Computed values

Within r²SCAN ΔSCF, Ge on Zr's site next to Sc on Zr's site in monoclinic ZrO2 (space group P21/c) (charge -1, atom: Ge with 6 O at 1.86 to 2.23 Å, part of the defect) (remark: such values missed their lab check) is found to have a core-level Ge 2p binding-energy shift (relative to Ge on Zr's site at charge 0) of -0.15 eV, an initial-state part of the Ge 2p shift (relative to Ge on Zr's site at charge 0) of -0.16 eV and a final-state (screening) part of the Ge 2p shift (relative to Ge on Zr's site at charge 0) of 0.01 eV.
cubic rocksalt (B1) GaN with magnesium and tin substituting 25% and 25% of the cations, respectively (stress-free, one quasi-random Ga24Mg12Sn12N48 cell) was studied in HSE06 on r²SCAN+rVV10 geometries (remark: the same calculation in r2SCAN+rVV10 missed its lab check), where its energy relative to the wurtzite phase equals 461.4 meV per formula unit.
Within LAK ΔSCF on r²SCAN geometries, a Mo atom (bonded to 10 Mo at 2.58 to 3.23 Å and 1 Ti at 3.02 Å; bonded to the added Ti; in the electrode's outer plane) at Ti on Al's site (2.3 Å into the amorphous Al2O3 from the electrode's outer plane) in a stack of metal-insulator-metal stack (amorphous Al$_2$O$_3$, Mo(110) electrodes, O excess of 6.2 atoms/nm²) (remark: atoms' shifts narrowly missed their lab check; one small model of the interface; the stack has a lower, rebuilt form; includes a wider rearrangement of the stack; atoms move off their sites) is found to have a core-level Mo 3d5/2 binding energy (from the Fermi level, calibrated to one measured line) of 227.96 eV and a core-level Mo 3d binding-energy shift (relative to the mean line inside the electrode without the defect) of -0.16 eV.
Within HSE06 ΔSCF on r²SCAN+rVV10 geometries, a C atom (in CH3Zn; bonded to 3 H and Zn) of reacted ZnMe2 (split into CH3ClZn (with Cl from the slab, with no bond to the surface) and CH3 (on Si)) on Cl-terminated Si(100)-(2×1) (one Cl per dimer atom) (coverage 0.85 per nm²) (remark: not checked against measurements; other products may be lower) is found to have a core-level C 1s binding-energy shift (relative to C bonded to 3 H and Zn in gaseous ZnMe2) of -0.41 eV.
Within HSE06, Sc on C's site in Si2CN4 (space group Aea2) (remark: less sure for a partly filled d or f shell; the host's gap may be too narrow; not checked against measurements) is found to have a transition level above valence band (+3/+2) of 1.35 eV, a transition level below conduction band (+3/+2) of 4.43 eV, a transition level above valence band (0/-1) of 2.68 eV and a transition level below conduction band (0/-1) of 3.11 eV.
Within r²SCAN+rVV10, an O atom (in Br2HHfO; bonded to H and Hf, and to Hf of the surface) of the adsorbed product of the step O-HfBr3* + H2O → O-HfBr2(OH)* + HBr (earlier: HfBr4 binds at O-H and loses Br as HBr) on hydroxylated (-111) face of monoclinic-phase HfO$_2$ bearing 2.3 terminal and 2.3 bridging OH groups per square nanometer (coverage 0.76 per nm²) (remark: the product may have lower forms) is found to have a bond length O-H of 0.96 Å, a bond length O-Hf of 2.03 Å, a bond length O-Hf (to the surface) of 2.17 Å and a height above the adsorbate-free surface's top heavy atom of 0.6 Å.
Interstitial Ir in α-Al2O3 (space group R-3c) (charge +3, atom: Al with 6 O at 1.85 to 1.94 Å, 1 Ir at 2.26 Å and 1 Al at 2.29 Å, part of the defect) was studied in HSE06 ΔSCF on r²SCAN geometries (remark: such values missed their lab check, which had only other elements; metastable, as the same atoms form a lower defect), where its core-level Al 2p binding-energy shift (relative to the perfect crystal) equals 1.59 eV.
Within G0W0@ωB97X-D3(BJ)//ωB97X-D3(BJ), gaseous Rh(EtCp)2 (name: bis(ethylcyclopentadienyl)rhodium) (remark: not checked against measurements) is found to have a binding energy of occupied level 7 (counted from the highest, with levels of like energy grouped) of 8.4 eV, a binding energy of occupied level 8 (counted from the highest, with levels of like energy grouped) of 8.5 eV, a binding energy of occupied level 9 (counted from the highest, with levels of like energy grouped) of 9.5 eV, a binding energy of occupied level 10 (counted from the highest, with levels of like energy grouped) of 9.9 eV, a binding energy of occupied level 11 (counted from the highest, with levels of like energy grouped) of 10.6 eV and a binding energy of occupied level 12 (counted from the highest, with levels of like energy grouped) of 12.1 eV.
Sb on Y's site in cubic Y2O3 (space group Ia-3) (on the Y site with 6 O neighbours at a mean 2.28 Å, net spin 0 μB at charge 0 and 1 μB at charge -1, in a metastable form at charge -1) was studied in r2SCAN (remark: one charge is never the lowest (negative U); such values missed their lab check), where its relaxation energy (charge 0, from the geometry of charge -1) equals 1.72 eV, its Huang Rhys factor (charge 0, from the geometry of charge -1) equals 77, its effective phonon energy (charge 0, along the 0/-1 configuration coordinate) equals 20 meV and its effective phonon energy (charge -1, along the 0/-1 configuration coordinate) equals 19 meV.
Within harmonic transition-state theory on rev-vdW-DF2, bond cleavage in SiH$_2$I$_2$* giving SiH$_2$I* + I* on Si-terminated C54-TiSi$_2$(111) after preadsorption of 10.3 Cl atoms nm⁻² (1.36 nm² cell) (remark: this method missed its lab check on clean surfaces' barriers; the layer has a lower arrangement that the search missed; the barrier may be too high, as the path starts above the reactants' lowest state; the surface itself rearranges; counts from the reactant's rearranged layer; the top may be too high, as its layer is in a higher form than the reactant's; may include a further rebuilding of the surface; no saddle was found on the path) is found to have a log10 of the reaction probability per collision from the gas (300 °C, if the layer doesn't block it) of -19.1.
Co diffusion along the coincidence interface of Cu(111) with N-terminated WC-type TaN(0001) (matched at 4:3 surface cells, rotated by 30°, TaN strained by -0.6% and -0.6%) was studied in r2SCAN (remark: this method missed its lab check; an idealized interface), where its segregation energy from its most stable site in bulk Cu (negative if bound) equals -0.39 eV.
A hydroxyl's O at interstitial H (charge -1; with two electrons trapped on metals) in amorphous phase of In-Ga-Zn-O with 2:3:1 cation stoichiometry was studied in LAK on r²SCAN geometries (remark: such values missed their lab check; a learned potential made the glass; some sites may ionize in a larger cell; some sites aren't minima in HSE06; some sites include a lasting rearrangement of the glass; most sites are probably less stable than at charge +1), where its size of the quadrupole coupling C_Q of ¹⁷O (mean over 34 sites) equals 5.69 MHz, its size of the quadrupole coupling C_Q of ¹⁷O (lowest of 34 sites) equals 3.80 MHz, its size of the quadrupole coupling C_Q of ¹⁷O (highest of 34 sites) equals 7.83 MHz, its scatter (1σ) of the size of the quadrupole coupling C_Q of ¹⁷O (over 34 sites) equals 0.86 MHz, its size of the quadrupole coupling C_Q of ¹⁷O (mean over the 3 sites where it's bonded to 2 Ga) equals 6.04 MHz and its size of the quadrupole coupling C_Q of ¹⁷O (mean over the 6 sites where it's bonded to 2 In and 1 Ga) equals 5.60 MHz.
Within r2SCAN, an O atom (bonded to 2 In and 1 Ga; to 2 In and 2 Ga without the defect; 2.13 Å from the defect) at an O vacancy holding one H (charge +1; as H on metal; the missing O was bonded to 3 In and 1 Ga; nearest metals In at 2.2 Å, In at 2.2 Å, In at 2.2 Å, Ga at 2.3 Å and Ga at 4.0 Å) in amorphous In-Ga oxide (In:Ga = 2:1) (remark: such values missed their lab check; a learned potential made the glass) is found to have a quadrupole coupling C_Q of ¹⁷O of 5.43 MHz and a field-gradient asymmetry η of 0.50.
an extra W atom in amorphous GeSe (mean over cells' lowest sites) was studied in DD-PBE0 on r²SCAN geometries (remark: not checked against measurements; a learned potential made the glass; an electronic state is unsure; inside a band), where its transition level above valence band (+6/+4) equals -0.13 eV.
Within PBEsol on HSE06 geometries, Ga on Al's site next to a vacancy of N in wurtzite AlN (space group P63mc) (charge +2, spin 1/2, about Cs symmetry, nucleus: Al with 4 N at 1.87 to 1.92 Å, 6.35 Å from the atom with the most spin, mean of 2 alike) (remark: rough, as it's sensitive to the k-mesh; the isotropic part lacks core polarization) is found to have an isotropic ²⁷Al hyperfine coupling a of 10.1 MHz and an axial ²⁷Al hyperfine coupling b (A∥ = a + 2b) of 0.45 MHz.
Ordered In-for-Ge substitution (1 per 16 Ge sites) in Ge (space group Fd-3m) (neutral Ge15In cell of symmetry F-43m, in shear on (111) along [11-2], other stresses relaxed) was studied in r2SCAN, where its true shear stress (at 21% shear strain) equals 5.15 GPa, its true shear stress (at 24.5% shear strain) equals 5.40 GPa, its true shear stress (at 25.9% shear strain) equals 5.42 GPa, its true shear stress (at 28% shear strain) equals 5.38 GPa, its true shear stress (at 31.5% shear strain) equals 5.35 GPa and its true shear stress (at 35% shear strain) equals 5.27 GPa.
Within HISS, Ti on Al's site in zinc-blende AlAs (space group F-43m) (net spin 1 μB at charge 0 and 2 μB at charge -1) (remark: such values missed their lab check) is found to have a vertical emission energy if radiative (electron capture at charge 0) of 0.49 eV, a vertical photoionization energy (electron release from charge -1) of 0.82 eV, a vertical emission energy if radiative (hole capture at charge -1) of 1.56 eV and a vertical photoionization energy (hole release from charge 0) of 1.89 eV.
Within r²SCAN with HSE06 band edges + a polaron self-interaction correction, a Sr-for-Ga substitution in CuAu-ordered Ga$_{0.5}$Al$_{0.5}$As (an ordered alloy) (remark: may be too deep; this method missed its lab check) is found to have a transition level above valence band (0/-1) of 0.53 eV and a transition level below conduction band (0/-1) of 1.32 eV.
An O–W defect pair ($\mathrm{O_{i}}$–$\mathrm{W_{Hf}}$) in ordered Hf$_{0.5}$Zr$_{0.5}$O$_2$ (space group Pc) (polar orthorhombic phase, Hf and Zr in alternate (001) planes, charge -2, spin 1, about C1 symmetry, nucleus: Hf with 7 O at 2.05 to 2.24 Å, 3.5 Å from the atom with the most spin) was studied in PBEsol on HSE06 geometries (remark: hardly checked against measurements for such a metal; the isotropic part lacks core polarization), where its isotropic ¹⁷⁷Hf hyperfine coupling a equals 13.6 MHz and its axial ¹⁷⁷Hf hyperfine coupling b (A∥ = a + 2b) equals 0.47 MHz.
Within r²SCAN+rVV10//rev-vdW-DF2, the elementary step SiH$_3$Cl* → SiH$_2$Cl* + H* on the Co/Si-terminated CoSi(100) surface precovered by 1.3 iPr-amd nm⁻² (1.56 nm² cell, iPr-amd: N,N'-diisopropylacetamidinate) (remark: the same calculation in rev-vdW-DF2 missed its lab check on clean surfaces' barriers; the slab's lower magnetic state isn't used) is found to have a reverse activation barrier from the separately adsorbed products of 0.70 eV and an energy of the transition state relative to the gas-phase reactant of -1.58 eV.
Within B3LYP-D4/C-PCM, the intermediate in the aqueous cleavage of the Si-O bond of Si(OH)3-OSi(NH2)3 (a cluster model of silicon oxynitride) by HF2⁻ (3 further explicit waters, etchant at 1 mol/L, associative path; at this point: adduct) is found to have a Si-O distance (bond to the leaving group) of 1.663 Å, a Si-F distance (new bond) of 1.785 Å and an angle between the new bond and the bond to the leaving group of 88 degrees.
the attack of HF$_2$⁻, accompanied by NH$_4$⁺, that cleaves the Si–Ge bond of SiH$_2$(OH)-GeH$_3$ (a molecular model of SiGe) in water (3 further explicit waters, etchant at 1 mol/L, its parts already together, associative path) was studied in r²SCAN-D4/SMD//B3LYP-D4 (remark: this method missed its lab check; the change with temperature is unreliable; ωB97M-V's barriers for Ge and SiGe are far above those from measured etch rates), where its log10 of the Eyring rate per bond in s⁻¹ (80 °C, 1 mol/L of preassociated etchant) equals 3.8.
The reaction Hf* + N2H4(g) → Hf(N2H4)* at a top Hf atom (originally bonded to 6 F) on HfF$_4$(100) surface (1.52 nm² cell) was studied in rev-vdW-DF2//r²SCAN+rVV10 (remark: not checked against measurements), where its reaction energy of the ligand's uptake equals -1.77 eV.
gaseous Ru(CO)2(tBu-dad) (name: dicarbonyl(1,4-di-tert-butyl-1,4-diazabutadiene)ruthenium) was studied in binary-encounter-Bethe (BEB) theory on Hartree-Fock orbitals with an ωB97M-V threshold (remark: not checked against measurements; a ground state's spin is unsure), where its total electron-impact ionization cross section at 8 eV equals 0.400 Å², its total electron-impact ionization cross section at 10 eV equals 0.852 Å², its total electron-impact ionization cross section at 12 eV equals 1.74 Å², its total electron-impact ionization cross section at 15 eV equals 4.53 Å², its total electron-impact ionization cross section at 20 eV equals 12.0 Å² and its total electron-impact ionization cross section at 30 eV equals 24.3 Å².